First-principles data

## interstitial O near the interface of orthorhombic Hf0.5Zr0.5O2(100) on amorphous SiO2, 5.6 Å into the orthorhombic Hf0.5Zr0.5O2 from interface 2, bonded to 2 Hf + 1 O at charge 0, bonded to 2 Hf + 1 Zr at charge -2
HSE06 results
remark: one site in one model; this method missed its lab check; includes rebonding
offset ΔQ of the potential energy minima in the configuration coordinate diagram, 0/-2: 7.4 amu^½ Å

## monoclinic hafnia (P2$_1$/c, No. 14), Y$_{\mathrm{Hf}}$–H$_{\mathrm{i}}$ complex, spin-polarized, total moment 1 μB at charge state +1 and 0 μB at charge state 0
HISS results
generalized coordinate change ΔQ, charge states +1/0: 3.67 amu^½ Å
largest single-atom relaxation between charge states +1 and 0: 0.18 Å

## α-aluminum oxide, La$_{\mathrm{Al}}$–v$_{\mathrm{O}}$ complex, net magnetization 0 μB (q = +2), 1 μB (q = +1), metastable geometry for q = +2
r2SCAN results
generalized coordinate change ΔQ, charge states +2/+1: 2.33 amu^½ Å
largest single-atom relaxation between charge states +2 and +1: 0.19 Å

## diamond-cubic germanium (Fd-3m, No. 227), N$_{\mathrm{Ge}}$–Sn$_{\mathrm{Ge}}$ complex, spin-polarized, total moment 1 μB at charge state 0 and 0 μB at charge state -1
HISS results
generalized coordinate change ΔQ, charge states 0/-1: 6.87 amu^½ Å
largest single-atom relaxation between charge states 0 and -1: 0.91 Å

## As vacancy near the pseudomorphic In$_{0.5}$Al$_{0.5}$As/In$_{0.5}$Ga$_{0.5}$As(001) interface, 2.2 Å deep in In$_{0.5}$Al$_{0.5}$As from interface 1, site coordinated by 2 Al and 2 In
HSE06 results
remark: one site in one model; one charge is only metastable; this method missed its lab check; includes rebonding
offset ΔQ of the potential energy minima in the configuration coordinate diagram, +1/-1: 14.6 amu^½ Å

## diamond cubic Si (Fd-3m), Se on Si's site next to interstitial Ni, net spin 1 μB at charge +1 and 0 μB at charge 0
HSE06 results
generalized coordinate change ΔQ, charge states +1/0: 1.45 amu^½ Å
largest single-atom relaxation between charge states +1 and 0: 0.14 Å

## beta-silicon nitride, B$_{\mathrm{Si}}$–v$_{\mathrm{N}}$ complex, 3-fold Si-coordinated N site, mean distance 1.73 Å, total magnetic moment 0 μB for q = 0 and 1 μB for q = -1
r2SCAN results
remark: one charge is never the lowest (negative U)
generalized coordinate change ΔQ, charge states 0/-1: 1.71 amu^½ Å
largest single-atom relaxation between charge states 0 and -1: 0.21 Å

## disilicon dinitride oxide (Cmc2$_1$, No. 36), vanadium atom occupying a silicon lattice site, spin-polarized, total moment 2 μB at charge state -1 and 3 μB at charge state -2
r2SCAN results
remark: one charge would lose its carrier to a band
generalized coordinate change ΔQ, charge states -1/-2: 2.18 amu^½ Å
largest single-atom relaxation between charge states -1 and -2: 0.32 Å

## 4H-silicon carbide, Mg$_{\mathrm{Si}}$–Mg$_{\mathrm{Si}}$ complex, hexagonal and quasi-cubic Si sites, net spin 2 μB at charge 0 and 3 μB at charge -1, metastable configuration at charge 0
HSE06 results
remark: may be a broken-symmetry spin state; the spin is unsure
generalized coordinate change ΔQ, charge states 0/-1: 0.73 amu^½ Å
largest single-atom relaxation between charge states 0 and -1: 0.08 Å

## rutile germania (P4$_2$/mnm, No. 136), vanadium atom occupying a germanium lattice site, spin-polarized, total moment 1 μB at charge state 0 and 2 μB at charge state -1
r2SCAN results
generalized coordinate change ΔQ, charge states 0/-1: 0.82 amu^½ Å
largest single-atom relaxation between charge states 0 and -1: 0.06 Å

## interstitial H near the interface of Al2O3 on cation-terminated In0.5Ga0.5As(001), 4.3 Å into the In0.5Ga0.5As from interface 1, the upper cation-terminated (001) face of In0.5Ga0.5As against Al2O3, bonded to 1 As at charge +1, bonded to 1 Ga at charge -1
HSE06 results
remark: one site in one model; one charge is only metastable; its depth differs with its charge; this method missed its lab check; includes rebonding
offset ΔQ of the potential energy minima in the configuration coordinate diagram, +1/-1: 12.2 amu^½ Å

## 2H-aluminum nitride, Ga$_{\mathrm{Al}}$–v$_{\mathrm{Al}}$ complex, spin-polarized, total moment 3 μB at charge state 0 and 2 μB at charge state -1
HISS results
generalized coordinate change ΔQ, charge states 0/-1: 1.25 amu^½ Å
largest single-atom relaxation between charge states 0 and -1: 0.12 Å

## ordered Hf$_{0.5}$Zr$_{0.5}$O$_2$ (Pc, No. 7), Sc$_{\mathrm{Hf}}$–v$_{\mathrm{O}}$ complex, O site, 2 Hf + 2 Zr neighbours at a mean 2.19 Å, net moment 1 μB at charge -2 and 0 μB at charge -3, metastable form at charge -3
HISS results
remark: the pair isn't bound at some charges
generalized coordinate change ΔQ, charge states -2/-3: 1.84 amu^½ Å
largest single-atom relaxation between charge states -2 and -3: 0.10 Å

## near-interfacial H_i defect in the a-HfO$_2$/single-layer WSe$_2$ heterostructure, d = 5.3 Å from interface 1 into a-HfO$_2$, bonding: 1 O (q = +1), 3 Hf (q = -1)
HSE06+D3(BJ) results
remark: one site in one model; one charge is only metastable; its depth differs with its charge; this method missed its lab check; includes rebonding
offset ΔQ of the potential energy minima in the configuration coordinate diagram, +1/0: 9.5 amu^½ Å

## rutile TiO2 (P42/mnm), Ir on Ti's site, net spin 2 μB at charge +3 and 3 μB at charge +2
HISS results
remark: the spin is unsure; depends on the cell's size
generalized coordinate change ΔQ, charge states +3/+2: 2.36 amu^½ Å
largest single-atom relaxation between charge states +3 and +2: 0.15 Å

## ZB gallium arsenide, Ir$_{\mathrm{Ga}}$, spin-polarized, total moment 1 μB at charge state +1 and 2 μB at charge state 0
HSE06 results
remark: the spin is unsure
generalized coordinate change ΔQ, charge states +1/0: 2.56 amu^½ Å
largest single-atom relaxation between charge states +1 and 0: 0.11 Å